First-principles data

the Al2 Co3 Mo1(101) surface (space group P4/mmm, No. 123) (film thickness 5.2 Å) was studied in HSE06, where its computed band gap equals 0.0 eV.